DFT results

MgMoN2 in P63/mmc, Ti substituting for Mo, 1 in 8 / optPBE-vdW / calculated gap between filled and empty levels 0.000 eV
tetragonal MgAg₂SiS₄(100) surface in I4̄2m, tetragonal, 8.2 Å film / LDA (remark: doubtful: it includes the strain energy of another functional's geometry) / surface energy 1.06 J/m²
cubic MgPtTe in F4̄3m, cubic, I substituting for Te, 1 in 8 / v2-sregTM / density of states within about 0.4 eV of the Fermi level 0.212 states/eV per atom
Te2Se, sheet / HISS / calculated widest gap near the Fermi level 1.299 eV / calculated gap between filled and empty levels 1.299 eV
monoclinic KAuBr₃(100) surface in C2/m, monoclinic, 16.2 Å film / HISS / ionization potential 6.48 eV
cubic TaMoFe₄ in F4̄3m, cubic, Mn substituting for Mo, 1 in 4 / r2SCAN / lattice constant a 6.812 Å / mean distance from the doped site to its 16 nearest neighbours 2.844 Å / change in volume per atom -0.429 %
trigonal Hf₂Zr₂TaS₁₀ in P3̄m1, trigonal, neutral interstitial H atom, 45-atom cell, from the pure elements / optB86b-vdW (remark: doubtful: it includes the strain energy of another functional's geometry) / formation energy 0.84 eV
trigonal lithium hexafluorotitanate (Li₂TiF₆) in P3̄1m, trigonal, O substituting for F, 2.78% O / PBEsol / lattice constant a 4.893 Å / lattice constant c 4.432 Å / mean distance from the doped site to its 3 nearest neighbours 1.998 Å / change in volume per atom 0.316 %
monoclinic In₂GaAlSb₄ in Pm, monoclinic, neutral vacancy on the Al sublattice (site 1 of 2), 32-atom cell, from the pure elements / SOGGA11 (remark: doubtful: it includes the strain energy of another functional's geometry) / formation energy 2.31 eV
hexagonal LaV₆Sn₆ in P6/mmm, hexagonal / r2SCAN / density of states within about 0.4 eV of the Fermi level 0.605 states/eV per atom
Ag4Zn5 in I4/mmm, (100) surface, 16.5 Å film / PBEsol / surface energy 1.20 J/m²
monoclinic Ba₂SrTaO₆(010) surface in C2/m, monoclinic, 9.1 Å film / PBEsol / density of states within about 0.2 eV of the Fermi level 1.010 states/eV per atom
MnP-type IrSi in Pnma, (110) surface, 9.8 Å film / vdW-DF-cx / density of states within about 0.2 eV of the Fermi level 0.395 states/eV per atom
InGa₃Se₄, atomically thin sheet / r2SCAN / lattice constant a 3.831 Å / lattice constant b 6.649 Å / height between the outermost atoms 5.034 Å
tetragonal Mg₂WRh₃ in P4/mmm, tetragonal, neutral interstitial O atom, 24-atom cell / optB86b-vdW / density of states within about 0.4 eV of the Fermi level 0.623 states/eV per atom
monoclinic SnGe₆Si in Cm, monoclinic, neutral vacancy on the Ge sublattice (site 4 of 12), 32-atom cell / r2SCAN / mean outward shift of the defect site's first shell of neighbours -0.492 Å / largest shift of a host atom 1.574 Å
monoclinic Co₃NiP₄ in Pm, monoclinic, neutral vacancy on the P sublattice (next to 4 Co and 2 Ni), 32-atom cell / r2SCAN / mean outward shift of the defect site's first shell of neighbours 0.107 Å / largest shift of a host atom 0.140 Å
HfZrBiSb in P-3m1 / PBEsol (remark: without LO-TO splitting) / highest zone-center phonon frequency 222 cm⁻¹
MgLa2GeO6 in R-3, Re substituting for Ge, 1 in 4 / PBEsol / net spin moment of the cell 3 μB
hexagonal Hf₄AuZnC₂ in P6̄m2, hexagonal / HSE06 / density of states within about 0.2 eV of the Fermi level 0.409 states/eV per atom
tetragonal Zr₄Ag in I4/m, tetragonal / PBEsol / volume 20.8 Å³ per atom
2H-molybdenum(IV) sulfide in P6₃/mmc, hexagonal, K substituting for Mo, 1 in 8 / LDA / calculated gap between filled and empty levels 0.000 eV
tetragonal Sc₅PdGa₄(110) surface in P4/mmm, tetragonal, 9.4 Å film / PBEsol / work function 3.79 eV
tetragonal Fe₅Al in P4/mmm, tetragonal, Si substituting for Al, 1 in 4 / PBEsol / lattice constant a 2.803 Å / lattice constant c 8.358 Å / mean distance from the doped site to its 14 nearest neighbours 2.589 Å / change in volume per atom -1.186 %
ZrNbAlC in P-3m1 / r2SCAN / lattice constant a 3.217 Å / lattice constant c 14.23 Å / density 5.813 g/cm³ / mean distance to the nearest neighbour 2.403 Å / shortest distance between two atoms 2.207 Å
SnAs, (110) film, about 12 Å thick / PBEsol / work function 4.53 eV
hexagonal K₄MgCdSn₂(112̄0) surface in P6̄m2, hexagonal, 7.8 Å film / HSE06 / ionization potential 2.79 eV
YPdAs, (100) thin film, about 14 Å thick (on the ordered crystal's own axes), with Lu for the outermost Y / r2SCAN / density of states within about 0.2 eV of the Fermi level 0.202 states/eV per atom
orthorhombic Sc₆Au₅Ga(010) surface in Cmmm, orthorhombic, 21.4 Å film / r2SCAN+SOC (remark: doubtful) / density of states within about 0.2 eV of the Fermi level 0.610 states/eV per atom
rhombohedral Ag₃Cu(112̄0) surface in R3̄m, rhombohedral, 12.7 Å film / vdW-DF3-opt2 / density of states within about 0.2 eV of the Fermi level 0.312 states/eV per atom
FrCu3S2 in P-3m1, neutral S-on-Cu antisite, 36-atom cell / HSE06 / calculated widest gap near the Fermi level 2.184 eV / calculated gap between filled and empty levels 0.000 eV / largest spin moment on one atom 0.226 μB
cubic Fe₃Ge in Fm3̄m, cubic / PBEsol+DMFT / largest lasting moment of a d shell in the paramagnet 2.401 μB / largest instantaneous moment of a d shell 2.645 μB